ordered TaGe₀.₅Si₁.₅ (space group P4/nmm, tetragonal)
functional: PBEsol
energy of formation: -0.44 eV/atom

W₂VC₂N (space group Amm2, orthorhombic)
functional: r2SCAN
density: 12.84 g/cm³
mean distance to the nearest neighbour: 2.147 Å
lattice constant a: 2.784 Å
lattice constant b: 8.571 Å
lattice constant c: 4.948 Å
mean distance from the V site to its 6 nearest neighbours: 2.138 Å